DFT results

reaction Si(CH3)3(N(CH3)2)* → Si(CH3)2(N(CH3)2)* + CH3* on Mo(110) by RPBE//rev-vdW-DF2 (remark: the reactant is unbound in this method, so this means little) => activation barrier relative to the adsorbed reactant 0.82 eV
the reaction Ir(CH2CHCH2)* → Ir* + CH2CHCH2* on Ir(111) by optB88-vdW//rev-vdW-DF2 (remark: the same calculation in rev-vdW-DF2 missed its lab check) => activation barrier relative to the adsorbed reactant 1.11 eV
reaction cyclo[CCCHCHCHCH]* → CHCHCHCHCC* on Mo/N-terminated β-Mo2N(001) by optB88-vdW//rev-vdW-DF2 (remark: the same calculation in rev-vdW-DF2 missed its lab check) => activation barrier relative to the adsorbed reactant 1.42 eV
the reaction CHCO* → CHC* + O* on Ru(10-11) by optB88-vdW//rev-vdW-DF2 (remark: the same calculation in rev-vdW-DF2 missed its lab check) => activation barrier relative to the adsorbed reactant 0.72 eV
CHOH(ads) → CH(ads) + OH(ads) on Al3Ti(110) with Al termination by r2SCAN+rVV10//rev-vdW-DF2 (remark: the same calculation in rev-vdW-DF2 missed its lab check) => activation barrier relative to the adsorbed reactant 0.03 eV
SiH2F2* → SiH2F* + F* on the Si-terminated tetragonal MoSi2(112) surface by r2SCAN+rVV10//rev-vdW-DF2 (remark: the same calculation in rev-vdW-DF2 missed its lab check) => activation barrier relative to the adsorbed reactant 0.78 eV, transition-state energy relative to the gas-phase reactant 0.51 eV
the reaction SiI* → I* + Si* on Si-terminated C54-TiSi2(111) by RPBE//rev-vdW-DF2 (remark: the saddle is mainly another motion than the bond's breaking) => activation barrier relative to the adsorbed reactant 0.40 eV
reaction Al(CH3CH(CH2)CH3)2(iPr-amd)* → Al(CH3CH(CH2)CH3)(iPr-amd)* + CH3CH(CH2)CH3* on Al/Co-terminated CoAl(110), iPr-amd: N,N'-diisopropylacetamidinate by optB88-vdW//rev-vdW-DF2 (remark: the same calculation in rev-vdW-DF2 missed its lab check; further bonds break past the saddle) => activation barrier relative to the adsorbed reactant 0.10 eV, transition-state energy relative to the gas-phase reactant -1.35 eV
NH3* → NH2* + H* on Rh(111) precovered with 7.0 Cl/nm², periodic surface cell of 1.01 square nanometres by rev-vdW-DF2 (remark: this method missed its lab check on clean surfaces' barriers) => activation barrier relative to the adsorbed reactant 1.90 eV, reverse activation barrier from the separately adsorbed products 0.89 eV, transition-state energy relative to the gas-phase reactant 0.75 eV, ΔETS relative to the clean surface (gas-phase reference for both) 0.52 eV
decomposition of the NO adsorbate to N and O adatoms on copper (111) by r2SCAN+rVV10//rev-vdW-DF2 (remark: the same calculation in rev-vdW-DF2 missed its lab check) => activation barrier relative to the adsorbed reactant 1.38 eV
CO2* → CO* + O* on the Si-terminated NiSi2(111) surface by RPBE//rev-vdW-DF2 (remark: the reactant is unbound in this method, so this means little) => activation barrier relative to the adsorbed reactant 0.49 eV
the reaction Al(C2H5)* → Al* + C2H5* on Al-terminated RuAl(100) by optB88-vdW//rev-vdW-DF2 (remark: the same calculation in rev-vdW-DF2 missed its lab check) => activation barrier relative to the adsorbed reactant 0.06 eV